Computed values

LDA run on Sr3CoO6 (strontium cobalt oxide) (C2/m) finished: electronic density of states near the Fermi level (within about 0.2 eV) = 0.693 states/eV per atom, degree of spin polarisation around E_F = -99.09 %, maximum local spin moment = 1.410 μ_B
vdW-DF3-opt2 run on C11b Ti2Pd finished: electronic density of states near the Fermi level (within about 0.2 eV) = 0.634 states/eV per atom, average v_F = 4.075 10⁵ m/s
r²SCAN+rVV10 run on ZrNi2P2 (zirconium nickel phosphide) (I4/mmm), ε_biax = -1% in the (100) plane finished: electronic density of states near the Fermi level (within about 0.2 eV) = 0.294 states/eV per atom, E_strain = 2.856 meV atom⁻¹, mean in-plane stress σ_∥ (positive = tensile) = -3.774 GPa
TM run on Sc-Cu-Cd compound ScCu4Cd (F-43m), using the ScCu4In cell parameters finished: electronic density of states near the Fermi level (within about 0.2 eV) = 0.505 states/eV per atom
LDA run on Nb-V-Au compound NbVAu2 (P4/mmm), +1.5% (110) biaxial strain, out-of-plane dimension fixed finished: electronic density of states near the Fermi level (within about 0.2 eV) = 1.194 states/eV per atom, average v_F = 3.316 10⁵ m/s
HSE06 run on TiS (titanium sulfide) (P-6m2), shear strain of +2.25% between the [1-100] and [0001] directions finished: electronic density of states near the Fermi level (within about 0.2 eV) = 0.102 states/eV per atom, E_strain = 3.627 meV atom⁻¹, shearing stress = 3.564 GPa
optB88-vdW run on Mn-Zn-Sn compound MnZnSn (P4/nmm) (remark: not the ground state) finished: electronic density of states near the Fermi level (within about 0.2 eV) = 0.767 states/eV per atom, degree of spin polarisation around E_F = -28.10 %, maximum local spin moment = 2.941 μ_B
WC run on W2VMoC4 (R3m) finished: electronic density of states near the Fermi level (within about 0.2 eV) = 0.561 states/eV per atom
PBEsol+SOC run on Rh-Ni-Zn compound RhNi3Zn4 (P4/mmm) finished: electronic density of states near the Fermi level (within about 0.2 eV) = 0.317 states/eV per atom
HSE06 run on Zr-Co-Cu compound Zr2Co2Cu (Immm) finished: electronic density of states near the Fermi level (within about 0.2 eV) = 0.542 states/eV per atom
SCAN run on Ti2N (titanium nitride) (P-3m1) finished: electronic density of states near the Fermi level (within about 0.2 eV) = 0.954 states/eV per atom, average v_F = 2.347 10⁵ m/s
LDA run on Pt-Rh compound Pt3Rh (Pm-3m) finished: electronic density of states near the Fermi level (within about 0.2 eV) = 1.729 states/eV per atom, average v_F = 3.654 10⁵ m/s
MGGAC run on CdSnSe2 (P4/mmm), on the lattice of PbSnSe2 finished: electronic density of states near the Fermi level (within about 0.2 eV) = 0.134 states/eV per atom
WC run on TiV3C2P2 (P3m1) finished: electronic density of states near the Fermi level (within about 0.2 eV) = 0.360 states/eV per atom
HSE06 run on Rh-Ni compound Rh2Ni3 (Immm), ε_biax = -1% in the (100) plane finished: electronic density of states near the Fermi level (within about 0.2 eV) = 0.353 states/eV per atom, degree of spin polarisation around E_F = -38.83 %, maximum local spin moment = 1.162 μ_B, E_strain = -13.87 meV atom⁻¹, mean in-plane stress σ_∥ (positive = tensile) = -1.562 GPa
HSE06 run on Ca-La-Ru compound Ca2La2Ru (P4/mmm) finished: electronic density of states near the Fermi level (within about 0.2 eV) = 0.657 states/eV per atom
HSE06 run on RuPdP (ruthenium palladium phosphide) (F-43m) finished: electronic density of states near the Fermi level (within about 0.2 eV) = 0.306 states/eV per atom, average v_F = 9.066 10⁵ m/s
r²SCAN+SOC run on LaIrGaN (lanthanum iridium gallium nitride) (P4/nmm), using the LaPtGaN cell parameters finished: electronic density of states near the Fermi level (within about 0.2 eV) = 0.349 states/eV per atom
HSE06 run on Ag3As (silver arsenide) (Pmmn) finished: electronic density of states near the Fermi level (within about 0.2 eV) = 0.147 states/eV per atom
MS1 run on IrSb (P63/mmc) finished: electronic density of states near the Fermi level (within about 0.2 eV) = 0.450 states/eV per atom, average v_F = 8.141 10⁵ m/s
MS1 run on ordered Sn0.125Ge0.25Si0.625 (P3m1) finished: electronic density of states near the Fermi level (within about 0.2 eV) = 0.086 states/eV per atom
v2-sregTM run on Ca-Rh-Ni-Zn compound Ca2RhNiZn (Imm2), at a pressure of 6 GPa finished: electronic density of states near the Fermi level (within about 0.2 eV) = 0.422 states/eV per atom
HISS run on B2 FeSi, ε_biax = +1% in the (001) plane finished: electronic density of states near the Fermi level (within about 0.2 eV) = 0.044 states/eV per atom, E_strain = 4.160 meV atom⁻¹, mean in-plane stress σ_∥ (positive = tensile) = 6.849 GPa
r²SCAN run on La-Ag-Au compound LaAgAu2 (I4/mmm) finished: electronic density of states near the Fermi level (within about 0.2 eV) = 0.416 states/eV per atom, average v_F = 6.672 10⁵ m/s